First-principles data

ordered Bi₂Se₁.₅S₁.₅ (space group Pmc2₁)
functional: r2SCAN+D4
total magnetic moment per atom: 0.0 μ_B/atom

PtSnS4 (space group P-3m1)
functional: r2SCAN+rVV10
total magnetic moment per atom: 0.0 μ_B/atom